Computed values

two-atom system of uncharged S and Co in free space, lowest electronic state found, relative to the separate atoms by scalar-relativistic r²SCAN (remark: not checked against measurements) → interaction energy ΔE_int at 0.5 Å 835.7 eV, interaction energy ΔE_int at 0.6 Å 482.3 eV, interaction energy ΔE_int at 0.7 Å 274.0 eV
two-atom system of uncharged Cr and Pd in free space, lowest electronic state found, relative to the separate atoms by scalar-relativistic CCSD(T) (remark: not checked against measurements) → interaction energy ΔE_int at 0.3 Å 7273.4 eV, interaction energy ΔE_int at 0.35 Å 4881.8 eV, interaction energy ΔE_int at 0.4 Å 3406.7 eV, interaction energy ΔE_int at 0.45 Å 2444.1 eV, interaction energy ΔE_int at 0.5 Å 1801.0 eV, interaction energy ΔE_int at 0.6 Å 1002.5 eV
two-atom system of uncharged P and Te in free space, lowest electronic state found, relative to the separate atoms by scalar-relativistic r²SCAN (remark: not checked against measurements) → interaction energy ΔE_int at 1.2 Å 61.56 eV, interaction energy ΔE_int at 1.3 Å 41.17 eV, interaction energy ΔE_int at 1.4 Å 26.59 eV, interaction energy ΔE_int at 1.5 Å 16.25 eV, interaction energy ΔE_int at 1.6 Å 9.056 eV, interaction energy ΔE_int at 1.8 Å 0.959 eV
an isolated pair of neutral Zr and Rh atoms, lowest electronic state found, relative to the separate atoms by scalar-relativistic Hartree-Fock (remark: not checked against measurements) → interaction energy ΔE_int at 1.3 Å 40.76 eV, interaction energy ΔE_int at 1.4 Å 24.29 eV, interaction energy ΔE_int at 1.5 Å 14.23 eV, interaction energy ΔE_int at 1.6 Å 7.961 eV, interaction energy ΔE_int at 1.8 Å 2.349 eV, interaction energy ΔE_int at 2 Å 0.911 eV